Calculated properties

ωB97M-V/SMD//B3LYP-D4 with 12 explicit outer waters plus a DLPNO-CCSD(T) correction found without them gives the aqueous equilibrium [Au(C3H4N2)(H2O)]⁺ ⇌ [Au(C3H4N2)(OH)] + H⁺ (ligand, in any protonation state: imidazole) (remark: the same calculation in ωB97M-V/SMD missed its lab check; the method's mean absolute error on like measurements is 1.9 log units) a pKa value at 25 °C of 3.7.
r2SCAN-D4/SMD//B3LYP-D4 with no outer waters and a literature proton hydration energy gives the aqueous deprotonation reaction [Cr(C6H4O2)(H2O)4]⁺ → [Cr(C6H4O2)(OH)(H2O)3] + H⁺ (ligand, in any protonation state: catecholate) (remark: the same calculation in ωB97M-V/SMD missed its lab check; the method's mean absolute error on like measurements is 4.0 log units) a pKa value at 25 °C of 4.4.
ωB97M-V/SMD//B3LYP-D4 with no outer waters and a literature proton hydration energy predicts that the acid dissociation [Pb(C4H5O6)(H2O)4]⁺ ⇌ [Pb(C4H4O6)(H2O)] + 3 H2O + H⁺ in water (ligand, in any protonation state: L-tartrate) (remark: this method missed its lab check; the method's mean absolute error on like measurements is 4.1 log units) has a pKa value at 25 °C of -3.5 and a ΔrG⦵(25 °C) of -20.0 kJ mol⁻¹.
r2SCAN-D4/SMD//B3LYP-D4 with no outer waters and a literature proton hydration energy predicts that the acid dissociation [Mn(C4H4O6)(H2O)3] ⇌ [Mn(C4H3O6)(H2O)3]⁻ + H⁺ in water (ligand, in any protonation state: L-tartrate) (remark: the same calculation in ωB97M-V/SMD missed its lab check; the method's mean absolute error on like measurements is 4.0 log units) has a pKa value at 25 °C of 12.0.
ωB97M-V/SMD//B3LYP-D4 with 12 explicit outer waters gives the aqueous deprotonation reaction [Au(C2O4)(H2O)2]⁺ → [Au(C2O4)(OH)(H2O)] + H⁺ (ligand, in any protonation state: oxalate) (remark: this method missed its lab check; the method's mean absolute error on like measurements is 1.6 log units) a pKa value at 25 °C of -2.5 and a ΔrG⦵(25 °C) of -14.4 kJ mol⁻¹.
LC-ωPBE-D3(BJ)/SMD//B3LYP-D4 with no outer waters and a literature proton hydration energy gives the acid dissociation [Ca(C6H6O7)(H2O)5] ⇌ [Ca(C6H5O7)(H2O)5]⁻ + H⁺ in water (ligand, in any protonation state: citrate) (remark: the same calculation in ωB97M-V/SMD missed its lab check; the method's mean absolute error on like measurements is 4.1 log units) a pKa value at 25 °C of 8.6.
ωB97M-V/SMD//B3LYP-D4 with 12 explicit outer waters predicts that the deprotonation of aqueous [Bi(C2H8N2)(H2O)5]³⁺ to give [Bi(C2H8N2)(OH)(H2O)4]²⁺ and H⁺ (ligand, in any protonation state: ethylenediamine) (remark: this method missed its lab check; the method's mean absolute error on like measurements is 1.6 log units) has a pKa value at 25 °C of 0.2 and a ΔrG⦵(25 °C) of 1.0 kJ mol⁻¹.
ωB97M-V/SMD//B3LYP-D4 with 12 explicit outer waters gives the reaction [Co(C5H7O2)(H2O)4]²⁺ ⇌ [Co(C5H7O2)(OH)(H2O)3]⁺ + H⁺ in aqueous solution (ligand, in any protonation state: acetylacetonate) (remark: this method missed its lab check; the method's mean absolute error on like measurements is 1.6 log units) a pKa value at 25 °C of 6.4 and a ΔrG⦵(25 °C) of 36.6 kJ mol⁻¹.
ωB97M-V/C-PCM//B3LYP-D4 with no outer waters and a literature proton hydration energy gives the aqueous deprotonation reaction [Cr(C2H6O7P2)(H2O)4]⁺ → [Cr(C2H5O7P2)(H2O)4] + H⁺ (ligand, in any protonation state: 1-hydroxyethane-1,1-diphosphonate) (remark: the same calculation in ωB97M-V/SMD missed its lab check) a pKa value at 25 °C of -2.5.
r2SCAN-D4/SMD//B3LYP-D4 with no outer waters and a literature proton hydration energy predicts that the aqueous equilibrium [Au(C2H4O2)(OH)(H2O)2]²⁺ ⇌ [Au(C2H3O2)(OH)(H2O)2]⁺ + H⁺ (ligand, in any protonation state: acetate) (remark: the same calculation in ωB97M-V/SMD missed its lab check; the method's mean absolute error on like measurements is 4.0 log units) has a pKa value at 25 °C of -10.9.
LC-ωPBE-D3(BJ)/SMD//B3LYP-D4 with no outer waters and a literature proton hydration energy gives [CeF4(H2O)4] = [CeF4(OH)(H2O)2]⁻ + H2O + H⁺ in water (remark: the same calculation in ωB97M-V/SMD missed its lab check; the method's mean absolute error on like measurements is 4.1 log units) a pKa value at 25 °C of 7.2.
r2SCAN-D4/SMD//B3LYP-D4 with no outer waters and a literature proton hydration energy gives the reaction [Pt(NH3)3(H2O)]²⁺ ⇌ [Pt(NH3)3(OH)]⁺ + H⁺ in aqueous solution (remark: the same calculation in ωB97M-V/SMD missed its lab check; the method's mean absolute error on like measurements is 4.0 log units) a pKa value at 25 °C of 3.7.
ωB97M-V/SMD//B3LYP-D4 with no outer waters and a literature proton hydration energy gives the aqueous equilibrium [Pb(C2H5O7P2)(H2O)3]⁻ ⇌ [Pb(C2H4O7P2)(H2O)]²⁻ + 2 H2O + H⁺ (ligand, in any protonation state: 1-hydroxyethane-1,1-diphosphonate) (remark: this method missed its lab check; the method's mean absolute error on like measurements is 4.1 log units) a pKa value at 25 °C of 2.7 and a ΔrG⦵(25 °C) of 15.4 kJ mol⁻¹.
PBE0-D3(BJ)/SMD//B3LYP-D4 with 12 explicit outer waters gives the ionization of the monoanion [Fe(C2H5O7P2)(H2O)4]⁻ to the dianion [Fe(C2H4O7P2)(H2O)4]²⁻ and H⁺ in aqueous media (ligand, in any protonation state: 1-hydroxyethane-1,1-diphosphonate) (remark: the same calculation in ωB97M-V/SMD missed its lab check; the method's mean absolute error on like measurements is 2.2 log units) a pKa value at 25 °C of 4.5.
ωB97M-V/SMD//B3LYP-D4 with 12 explicit outer waters predicts that the reaction [Pt(C2H8N2)(H2O)2]²⁺ ⇌ [Pt(C2H8N2)(OH)(H2O)]⁺ + H⁺ in aqueous solution (ligand, in any protonation state: ethylenediamine) (remark: this method missed its lab check; the method's mean absolute error on like measurements is 1.6 log units) has a pKa value at 25 °C of 5.4 and a ΔrG⦵(25 °C) of 31.0 kJ mol⁻¹.
PBE0-D3(BJ)/SMD//B3LYP-D4 with no outer waters and a literature proton hydration energy gives the acid dissociation [Sn(C2O4)(OH)2(H2O)2] ⇌ [Sn(C2O4)(OH)3(H2O)]⁻ + H⁺ in water (ligand, in any protonation state: oxalate) (remark: the same calculation in ωB97M-V/SMD missed its lab check; the method's mean absolute error on like measurements is 4.1 log units) a pKa value at 25 °C of 0.7.
r2SCAN-D4/SMD//B3LYP-D4 with no outer waters and a literature proton hydration energy gives the ionization of the monoanion [Fe(C10H12N2O8)(H2O)]⁻ to the dianion [Fe(C10H12N2O8)(OH)]²⁻ and H⁺ in aqueous media (ligand, in any protonation state: ethylenediaminetetraacetate) (remark: the same calculation in ωB97M-V/SMD missed its lab check; the method's mean absolute error on like measurements is 4.0 log units) a pKa value at 25 °C of 12.8.
PBE0-D3(BJ)/SMD//B3LYP-D4 with no outer waters and a literature proton hydration energy gives the ionization of the monoanion [TeO(H3SiO4)(OH)4]⁻ to the dianion [TeO2(H3SiO4)(OH)3]²⁻ and H⁺ in aqueous media (ligand, in any protonation state: silicate) (remark: the same calculation in ωB97M-V/SMD missed its lab check; the method's mean absolute error on like measurements is 4.1 log units) a pKa value at 25 °C of 16.1.
r2SCAN-D4/SMD//B3LYP-D4 with 12 explicit outer waters predicts that the aqueous deprotonation reaction [Ag(C2H7NO)(H2O)]⁺ → [Ag(C2H7NO)(OH)] + H⁺ (ligand, in any protonation state: ethanolamine) (remark: the same calculation in ωB97M-V/SMD missed its lab check; the method's mean absolute error on like measurements is 2.6 log units) has a pKa value at 25 °C of 9.5.
PBE0-D3(BJ)/SMD//B3LYP-D4 with no outer waters and a literature proton hydration energy predicts that the reaction [Ce(HO2)2(H2O)5]²⁺ ⇌ [Ce(HO2)(O2)(H2O)5]⁺ + H⁺ in aqueous solution (ligand, in any protonation state: peroxide) (remark: the same calculation in ωB97M-V/SMD missed its lab check; the method's mean absolute error on like measurements is 4.1 log units) has a pKa value at 25 °C of -1.0.
r2SCAN-D4/SMD//B3LYP-D4 with 12 explicit outer waters predicts that the aqueous deprotonation reaction [Pt(C2H4NO2)(H2O)2]⁺ → [Pt(C2H4NO2)(OH)(H2O)] + H⁺ (ligand, in any protonation state: glycinate) (remark: the same calculation in ωB97M-V/SMD missed its lab check; the method's mean absolute error on like measurements is 2.6 log units) has a pKa value at 25 °C of 3.4.
ωB97M-V/C-PCM//B3LYP-D4 with no outer waters and a literature proton hydration energy gives the reaction [TiCl(H2O)5]²⁺ ⇌ [TiCl(OH)(H2O)4]⁺ + H⁺ in aqueous solution (remark: the same calculation in ωB97M-V/SMD missed its lab check) a pKa value at 25 °C of -10.0.
PBE0-D3(BJ)/SMD//B3LYP-D4 with no outer waters and a literature proton hydration energy predicts that the aqueous equilibrium [Ru(C2H8N2)(H2O)4]²⁺ ⇌ [Ru(C2H8N2)(OH)(H2O)3]⁺ + H⁺ (ligand, in any protonation state: ethylenediamine) (remark: the same calculation in ωB97M-V/SMD missed its lab check; the method's mean absolute error on like measurements is 4.1 log units) has a pKa value at 25 °C of 12.6.
r2SCAN-D4/SMD//B3LYP-D4 with 12 explicit outer waters predicts that the aqueous equilibrium [Sc(H2PO4)(H2O)5]²⁺ ⇌ [Sc(HPO4)(H2O)5]⁺ + H⁺ (ligand, in any protonation state: phosphate) (remark: the same calculation in ωB97M-V/SMD missed its lab check; the method's mean absolute error on like measurements is 2.6 log units) has a pKa value at 25 °C of 0.3.